DFT results

## Y6AsN2S2 [C2/m, no. 12], (110) surface plane, 15.9 Å thick
DFT-PBEsol results
vacuum work function: 2.8 eV

## ScGa2CrO6 [R3, no. 146]
DFT-r2SCAN results
remark: doubtful
CBM effective mass: 1.44 m_e

## Ru3Ir2Co [P-3m1], (10-10) surface, 6.9 Å film
r2SCAN+rVV10 results
remark: doubtful: it includes the strain energy of another functional's geometry
surface energy γ: 3.3 J/m²

## Ba2Au4Sn3Sb [C222, no. 21], substitutional silver on the gold site (site 1 of 3), 1/12 substitution
DFT-r2SCAN results
electronic density of states near the Fermi level (within about 0.4 eV): 0.434 states/eV per atom

## Zr2TiNb3N6 [P3m1, no. 156], neutral vacancy on the nitrogen sublattice (site 1 of 6), supercell size: 48 atoms, reference: pure elements
r2SCAN+SOC results
E_f: 3.3 eV

## SrRh6Sb3As [P-6m2], Pt substituting for Rh (11-fold site), 1 in 18
DFT (LDA) results
electronic density of states near the Fermi level (within about 0.4 eV): 0.482 states/eV per atom

## 2H-VS2, sheet, 4L
DFT (LDA) results
remark: doubtful
vacuum work function: 6.2 eV

## SnGe4Si [Cm]
MACE-MPA-0 (machine-learned potential) results
enthalpy of formation: 0.0 eV per atom

## Mo3Zn [Pm-3n], neutral Mo vacancy, 32-atom cell, Mo-rich
DFT-PBEsol results
E_f: 3.0 eV

## AuIn2 [Fm-3m], Ni substituting for In, 1 in 16
DFT-PBEsol results
electronic density of states near the Fermi level (within about 0.4 eV): 0.432 states/eV per atom

## TiMnFeCo [F-43m, no. 216]
vdW-DF-C09 results
calculated energy gap: 0.0 eV

## Sr2Mg2GaSn [P21/m, no. 11]
DFT-PBEsol results
cell volume per atom: 28 Å³/atom

## PdGeTe [P213, no. 198], neutral palladium-on-germanium antisite defect, supercell size: 24 atoms
optB86b-vdW results
electronic density of states near the Fermi level (within about 0.4 eV): 0.394 states/eV per atom

## Ti4N [Pm-3m, no. 221], neutral vacancy on the nitrogen sublattice, supercell size: 35 atoms
DFT-HSE06 results
electronic density of states near the Fermi level (within about 0.4 eV): 0.707 states/eV per atom

## Sr2CoTaO6 [Fm-3m, no. 225], substitutional iridium on the cobalt site, 1/4 substitution
DFT-r2SCAN results
lattice parameter a: 7.928 Å
average distance from the impurity site to the 6 nearest atoms: 1.997 Å
change in cell volume per atom: 6.414 %

## Hf3FePt12 [P4/mmm, no. 123], neutral vacancy on the hafnium sublattice (site 2 of 2), supercell size: 32 atoms, reference: pure elements
SevenNet-l3i5 (machine-learned potential) results
E_f: 5.1 eV